Sr4CaO5 (I4/m) was studied in DFT-PBEsol, where its calculated direct gap E_g,dir equals 3.297 eV.